Task: estimate the r2SCAN with HSE06's shift result for amorphous Si71Al23B6 oxide (remark: a learned potential made the glass).
Answer: computed Tauc bandgap Eg 6.993 eV and real part of the refractive index at 633 nm 1.498

Task: estimate the r2SCAN with HSE06's shift result for amorphous Si39Al37B24 oxynitride with 50% N (remark: a learned potential made the glass).
Answer: computed Tauc bandgap Eg 5.080 eV and real part of the refractive index at 633 nm 1.804

Task: estimate the r2SCAN with HSE06's shift result for amorphous Al75Mg25 oxide (remark: a learned potential made the glass).
Answer: computed Tauc bandgap Eg 5.238 eV and real part of the refractive index at 633 nm 1.657

Task: estimate the r2SCAN with HSE06's shift result for Si0.59P0.24Sr0.17O1.95 glass (remark: a learned potential made the glass).
Answer: computed Tauc bandgap Eg 7.096 eV and real part of the refractive index at 633 nm 1.519

Task: estimate the r2SCAN with HSE06's shift result for amorphous Ge36Te39Se25 (remark: a learned potential made the glass; this method failed a lab check: Tauc gap, between like materials).
Answer: computed Tauc bandgap Eg 0.707 eV

Task: estimate the r2SCAN with HSE06's shift result for amorphous Ta57Hf43 oxide (remark: a learned potential made the glass).
Answer: computed Tauc bandgap Eg 4.781 eV and real part of the refractive index at 633 nm 2.075

Task: estimate the r2SCAN with HSE06's shift result for amorphous Si60Ca40 oxynitride with 41% N (remark: a learned potential made the glass).
Answer: computed Tauc bandgap Eg 5.166 eV and real part of the refractive index at 633 nm 1.801

Q: What does r2SCAN with HSE06's shift give for Ge0.48Te0.15Se0.37 glass (remark: a learned potential made the glass; this method failed a lab check: Tauc gap, between like materials)?
A: The computed Tauc bandgap Eg is 0.518 eV.

Q: What does r2SCAN with HSE06's shift give for amorphous Ti92La8 oxide (remark: a learned potential made the glass)?
A: The computed Tauc bandgap Eg is 4.052 eV and the real part of the refractive index at 633 nm is 2.396.

Q: What does r2SCAN with HSE06's shift give for amorphous Hf53Al36Sr11 oxide (remark: a learned potential made the glass)?
A: The computed Tauc bandgap Eg is 5.637 eV and the real part of the refractive index at 633 nm is 1.911.

Task: estimate the r2SCAN with HSE06's shift result for Si0.76Zr0.24O2 glass (remark: a learned potential made the glass).
Answer: computed Tauc bandgap Eg 5.947 eV and real part of the refractive index at 633 nm 1.616

Q: What does r2SCAN with HSE06's shift give for Hf0.77Si0.09Zr0.09Ta0.05O2.02 glass (remark: a learned potential made the glass)?
A: The computed Tauc bandgap Eg is 5.174 eV and the real part of the refractive index at 633 nm is 2.086.

Task: estimate the r2SCAN with HSE06's shift result for Zr0.5La0.34Ge0.16O1.83 glass (remark: a learned potential made the glass).
Answer: computed Tauc bandgap Eg 5.255 eV and real part of the refractive index at 633 nm 2.080

Task: estimate the r2SCAN with HSE06's shift result for Si0.59Mg0.24P0.17O1.845 glass (remark: a learned potential made the glass).
Answer: computed Tauc bandgap Eg 6.760 eV and real part of the refractive index at 633 nm 1.517

Task: estimate the r2SCAN with HSE06's shift result for Si0.9Ba0.1O1.9 glass (remark: a learned potential made the glass).
Answer: computed Tauc bandgap Eg 6.745 eV and real part of the refractive index at 633 nm 1.511

Task: estimate the r2SCAN with HSE06's shift result for Hf0.49Y0.4La0.11O1.745 glass (remark: a learned potential made the glass).
Answer: computed Tauc bandgap Eg 5.562 eV and real part of the refractive index at 633 nm 2.050

Q: What does r2SCAN with HSE06's shift give for Zr0.7Al0.12Nb0.1Si0.08O1.99 glass (remark: a learned potential made the glass)?
A: The computed Tauc bandgap Eg is 4.640 eV and the real part of the refractive index at 633 nm is 2.116.

Task: estimate the r2SCAN with HSE06's shift result for Si0.71Mg0.29O1.71 glass (remark: a learned potential made the glass).
Answer: computed Tauc bandgap Eg 6.352 eV and real part of the refractive index at 633 nm 1.537

Task: estimate the r2SCAN with HSE06's shift result for Hf0.59Nb0.23Al0.18O2.025 glass (remark: a learned potential made the glass).
Answer: computed Tauc bandgap Eg 4.397 eV and real part of the refractive index at 633 nm 2.107

Task: estimate the r2SCAN with HSE06's shift result for amorphous Al57Si25Mg18 oxide (remark: a learned potential made the glass).
Answer: computed Tauc bandgap Eg 5.745 eV and real part of the refractive index at 633 nm 1.620

Q: What does r2SCAN with HSE06's shift give for Sb0.31Te0.45Se0.24 glass (remark: a learned potential made the glass; this method failed a lab check: Tauc gap, between like materials)?
A: The computed Tauc bandgap Eg is 0.827 eV.

Q: What does r2SCAN with HSE06's shift give for Ge0.21As0.28Te0.21S0.3 glass (remark: a learned potential made the glass; this method failed a lab check: Tauc gap, between like materials)?
A: The computed Tauc bandgap Eg is 1.057 eV.

Task: estimate the r2SCAN with HSE06's shift result for La0.93Ti0.07O1.53 glass (remark: a learned potential made the glass).
Answer: computed Tauc bandgap Eg 4.774 eV and real part of the refractive index at 633 nm 2.076

Q: What does r2SCAN with HSE06's shift give for Ge0.28Si0.3Te0.05Se0.37 glass (remark: a learned potential made the glass; this method failed a lab check: Tauc gap, between like materials)?
A: The computed Tauc bandgap Eg is 1.167 eV.